First-principles data

According to GGA-PBEsol, the band of the O-H stretch of hydrogen-bonded OH bonded to Al and Si (one mode per cell) at the reacting site after the step Al-O-H* + HfCl4 → Al-O-HfCl3* + HCl (earlier: AlMe3 monomer binds at O-H and loses Me as CH4, then H2O replaces the grafted group's Me with OH, releasing CH4 (twice)) on α-cristobalite SiO2(101) with 4.9 single silanols per nm² (1.6 nm² cell) (remark: not checked against measurements; the product may have lower forms; rough, from few k-points) has an infrared intensity (per cell, summed over both in-plane directions) of 1500 km/mol.
According to PBEsol ΔSCF on r²SCAN+rVV10 geometries, a surface Si atom (bonded to 3 Co and 2 Si, and to I and Hf of the adsorbate; level with the adsorbate-free surface's top heavy atom; one of 2 alike) beside intact adsorbed HfI4 on CoSi2(111) without adsorbates, its outer trilayer consisting of one Co plane between two Si planes (adsorption density 0.91 nm⁻²) (remark: its lab check passed, but had no case like this; at best metastable, as a reacted form is lower) has a core-level Si 2p3/2 binding energy (from the Fermi level, calibrated to one measured line) of 99.29 eV and a core-level Si 2p3/2 binding-energy shift (relative to the substrate's own line) of -0.29 eV.
According to PBEsol on HSE06 geometries, a Ga vacancy (charge -3; 6.1 Å into the GaN from the interface at the Ga face (0001) of GaN; nearest its centre are N at 2.1 Å, N at 2.1 Å and N at 2.1 Å) in a stack of Al2O3/GaN(0001) stack (remark: atoms' shifts narrowly missed their lab check; one small model of the interface; the glass has partly ordered) has an initial-state N 1s binding-energy shift caused by the defect (one atom 3.2 Å from the defect's centre) of -1.00 eV.
At the RPBE//r²SCAN+rVV10 level, the reaction Hf(py)* + 4 F* → Hf vacancy + HfF4(py)(g) (py = pyridine) at a top Hf atom (originally bonded to 6 F; already out on the surface, 6.3 Å from its lattice site) on fluorinated monoclinic HfO2(-111), with 18.3 F per nm² (in a rebuilt form of the surface, 1.31 nm² cell) (remark: not checked against measurements; the surface has many rebuilt forms, and lower ones may exist; the surface is metastable, as it has a lower form) shows a desorption energy of the etch product of 0.01 eV.
At the rev-vdW-DF2 level, an ordered monolayer of the phosphonic acid C10H6F17O3P (R-PO(OH)2 → RPO3H* + ½ H2, R = 1H,1H,2H,2H-perfluorodecyl) on bare RuAl(110) surface (molecular coverage 2.28 nm⁻², 2 per periodic cell) (remark: this kind of calculation missed its lab check; r2SCAN+rVV10's magnetism here may be an artefact; such changes were mostly too negative) shows a change in work function on coating of -1.36 eV.
At the LAK on r²SCAN geometries level, Si-site-doped SiGe (F-43m) with 7.3×10²⁰ Zn atoms per cm³ (3.12% of that sublattice) (ordered alloy, periodically repeated neutral dopants, lattice constants fixed at the undoped r2SCAN values, no SOC) (remark: not checked against measurements) shows an energy of the conduction valley at L relative to the band edge (undoped host) of 0.451 eV and a change on doping in the energy of the conduction valley at L relative to the band edge of 0.012 eV.
According to HSE06 on r²SCAN+rVV10 geometries, a (001) superlattice of perovskite SrTiO3 and CaTiO3 (1 and 3 cation planes in turn, stress-free) (remark: not checked against measurements) has an energy relative to 0.25 perovskite SrTiO3 + 0.75 perovskite CaTiO3 of 37.2 meV per formula unit.
At the RPBE-D3//r²SCAN+rVV10 level, SiHCl3 on bare wurtzite-structured ZnO(10-10) (molecularly adsorbed at 0.75 per nm²) (remark: not checked against measurements; at best metastable, as a reacted form is lower in r2SCAN+rVV10) shows an adsorption energy (negative if bound) of -1.79 eV.
According to r²SCAN, cubic diamond (Fd-3m) with 1.56% substitution of C by Ga (dopant density 2.8×10²¹ cm⁻³) (periodic charge-neutral doping, pristine r2SCAN lattice constants, SOC not included) (remark: not checked against measurements; its carriers are neither clearly free nor bound) has a shift of the conduction band edge on doping (aligned at the host's cores) of 0.083 eV, a spectral weight kept by the conduction band edge of 93 % and a share of the conduction band edge on Ga of 2.7 %.
According to LAK on r²SCAN geometries, a Ga atom (bonded to 4 O; 2.22 Å from the defect) at interstitial H (charge -1; as a hydroxyl; nearest metals Ga at 2.2 Å, In at 2.6 Å, Ga at 2.8 Å, Ga at 2.8 Å and Ga at 3.1 Å) in amorphous indium-gallium oxide (1:5 In:Ga) (remark: such values missed their lab check; a learned potential made the glass; metals trap two of the electrons, and in HSE06 such forms are almost never as stable as charge +1; includes a lasting rearrangement of the glass) has a quadrupole coupling C_Q of ⁷¹Ga of -14.5 MHz.
According to DD-PBE0 on HSE06 geometries, Mn on the Ga site next to Sn on the Ga site in GaN (charge 0, spin 5/2, about C1 symmetry, nucleus: Ga with 4 N at 1.90 to 1.98 Å, 3.23 Å from the atom with the most spin, the higher in isotropic coupling's size of 2 such) has a quadrupole coupling eQVzz/h of ⁶⁹Ga of 16.5 MHz and a net spin on the atom (in its Voronoi cell) of 0.011 electrons.
According to r²SCAN, a free-standing 1.19 nm thick (101) film of MoSi2 (space group I4/mmm) (12 atomic layers, both faces Si-terminated and cut 0.99 Å above the next Mo layer, with 7.4 H atoms/nm² adsorbed in an ordered layer on the top face, 300 K, current along [010]) (remark: not checked against measurements) has a ballistic conductance per width (Fermi level shifted by -0.2 eV) of 6.09 G₀/nm, a ballistic conductance per width (Fermi level shifted by -0.1 eV) of 5.67 G₀/nm, a ballistic conductance per width (Fermi level shifted by +0.1 eV) of 4.35 G₀/nm and a ballistic conductance per width (Fermi level shifted by +0.2 eV) of 4.39 G₀/nm.
At the r²SCAN level, an O atom (bonded to 1 Ga and 3 Zn; 2.99 Å from the defect) at interstitial H (charge -1; as H on metal; nearest metals Zn at 1.6 Å, Zn at 1.8 Å, Zn at 3.1 Å, Zn at 3.2 Å and Ga at 3.3 Å) in amorphous Ga-Zn oxide (Ga:Zn = 1:5) (remark: not checked against measurements; a learned potential made the glass; usually not the lowest form at this charge; without the cell's charged background, about 0.2 eV higher per unit of positive charge; with the core hole its sign may differ) shows an initial-state O 1s binding-energy shift (relative to its element's mean in the defect-free film) of 0.39 eV and an initial-state O 1s binding-energy shift (relative to the same atom without the defect) of -0.01 eV.
According to r²SCAN-D4//ωB97X-D3(BJ), gaseous CrO2(NEtMe)2 (name: bis(ethylmethylamido)dioxochromium) (remark: not checked against measurements; the double hybrid and the other functionals disagree) has a vertical ionization energy of 7.53 eV, an adiabatic ionization energy of 7.23 eV, a vertical electron affinity of 0.61 eV, an adiabatic electron affinity of 1.60 eV and an anion vertical detachment energy of 1.96 eV.
According to HSE, N on the S site in tungstenite (WS2) (space group P63/mmc, no. 194) (spin-polarized, total moment 1 μB at charge state 0 and 0 μB at charge state -1) has a mass-weighted displacement ΔQ between the charge states (0/-1) of 0.53 amu^½ Å and a largest displacement of an atom between the charge states (0/-1) of 0.03 Å.
At the r²SCAN+rVV10 level, the etch step (*C)SiH3 → *CH + SiH2(g) (SiH2 leaving; once the site has reacted with 2 H2) on (0001) face of 4H-SiC with one hydrogen atom bonded to every surface silicon atom (in-plane cell area of 0.98 nm²) (remark: may include the relief of strain in an etched pit; on the hexagonally stacked one of this polytype's two terraces) shows a highest occupied level of the slab (after the step, with any gaseous product gone, relative to vacuum) of -6.03 eV, a lowest unoccupied level of the slab (after the step, with any gaseous product gone, relative to vacuum) of -3.24 eV and a change in the cell's outward dipole (after the step, with any gaseous product gone, from the surface before the step) of 0.01 e Å.
At the rev-vdW-DF2 level, the band of the antisymmetric Ti-N stretch of N bonded to two C, Ir and Ti (mixed with the skeletal bend at N bonded to two C, Ir and Ti; one mode per cell) at the reacting site after the step Ti(NMe2)4 → Ti(NMe2)3* + NMe2* on clean Ir(111) surface (simulation cell of 1.0 nm²) (remark: not checked against measurements; the product may have lower forms) shows an infrared intensity (per cell, field normal to the surface) of 0.1 km/mol.
At the r²SCAN with semicore states level, a Zn atom (bonded to 4 O at 1.86 to 2.05 Å) in amorphous Ga-Zn oxide (Ga:Zn = 1:2) (defect-free, quenched sample 5) (remark: such values missed their lab check; a learned potential made the glass; the sign means little, as η is near 1) shows a quadrupole coupling C_Q of ⁶⁷Zn of 20.9 MHz.
According to GGA-PBEsol, Ta_Si at the Σ11 (113)[1-10] symmetric tilt grain boundary in CaF2-type NiSi2 (one solute per 0.72 nm² of boundary area) (remark: not checked against measurements; the cut leaves faces that lie above the crystal's plain ones) has a Rice-Wang change in the work of separation per solute atom (negative if embrittling) (solute at its most stable site on either fracture surface) of 1.40 eV.
At the r²SCAN level, a Zn atom (bonded to 4 O; 3.13 Å from the defect) at an O vacancy (charge +2; the missing O was bonded to 2 In and 1 Zn; nearest metals Zn at 2.1 Å, In at 2.4 Å, In at 2.8 Å, Zn at 3.1 Å and Zn at 3.1 Å) in amorphous In-Ga-Zn-O (In:Ga:Zn = 2:1:3) (remark: such values missed their lab check; a learned potential made the glass; includes a lasting rearrangement of the glass) shows a quadrupole coupling C_Q of ⁶⁷Zn of 18.3 MHz and a field-gradient asymmetry η of 0.19.
According to HSE, P on Ga's site in zinc-blende GaP (space group F-43m) (net spin 1 μB at charge +1 and 0 μB at charge 0) (remark: such values missed their lab check) has a relaxation energy (charge 0, from the geometry of charge +1) of 0.37 eV.
At the HSE level, an O atom (bonded to 1 H at 0.98 Å and 2 Zr at 2.21 to 2.31 Å; bonded to the added H; 5.4 Å into the amorphous ZrO2 from the interface) at interstitial H (charge +1; 5.1 Å into the amorphous ZrO2 from the interface) in a stack of amorphous ZrO2 on amorphous Al2O3 (remark: one small model of the interface; includes a wider rearrangement of the stack) shows an intrinsic-atomic-orbital (IAO) charge of O (ground state) of -0.82 e.
According to LDA, layered hexagonal GaN co-doped with 4.17 cat% Li and 4.17 cat% P, held flat (stress-free, Ga44Li2P2N48 SQS supercell, one configuration) (remark: not checked against measurements) has an energy relative to the wurtzite phase of 449.3 meV per formula unit.
According to HISS + one-dimensional multiphonon theory with HSE06 coupling, vanadium on the Al site in rhombohedral perovskite LaAlO3 (spin-polarized, total moment 1 μB at charge state +1 and 2 μB at charge state 0) (remark: the carrier changes its orbital on the way; from an extrapolated curve; other routes probably dominate; depends on where the coupling is taken; such values missed their lab check badly, and real capture can be far faster) has a direct multiphonon capture cross-section at 300 K (electron capture at charge +1) of 3e-23 cm².